Calculated properties

| Compound | System | Theory | Remark | Thermodynamic charge-state transition energy (+1/0) from the top of the germanium valence band [eV] |
|---|---|---|---|---|
| oxygen vacancy (V_O) in the vicinity of the GeO2/Ge(110) interface | d = 0.6 Å from interface 1 into a-GeO2, local coordination 2 × Ge | r2SCAN meta-GGA | one site in one model; one charge is only metastable; the same calculation in HSE06 missed its lab check | -1.06 |